{"formula": "Ni4CdMgO8", "sg": "#119", "xc": "GGA-PBE", "density of states within about 0.4 eV of the Fermi energy [states/eV per atom]": 0.468, "near-E_F spin polarization [%]": 83.40, "largest local magnetic moment (spin contribution) [μB]": 0.768}